HSE06 predicts that phosphorus replacing selenium (P_Se) (next to 6 La) in YLa₄Se₅ in I4/mmm, tetragonal (1 in 25) has a substitution energy of 0.3 eV.
PBEsol gives sulfur replacing carbon (S_C) in cubic tantalum carbide (1 in 27) a substitution energy of 1.3 eV.